- gaseous tBuSH, name: tert-butanethiol: G0W0@ωB97X-D3(BJ)//ωB97X-D3(BJ) (remark: not checked against measurements) binding energy of occupied level 10, counted from the highest, with levels of like energy grouped 22.2 eV, binding energy of occupied level 11, counted from the highest, with levels of like energy grouped 22.6 eV, binding energy of occupied level 12, counted from the highest, with levels of like energy grouped 26.1 eV